Simulation summary

gaseous CrO2F, name: fluorodioxochromium by B2GP-PLYP-D3(BJ)//ωB97X-D3(BJ) (remark: not checked against measurements) -> vertical detachment energy of the anion 2.60 eV
gaseous CrO2(OH), name: hydroxodioxochromium by ωB97M-V//ωB97X-D3(BJ) (remark: not checked against measurements) -> vertical detachment energy of the anion 3.27 eV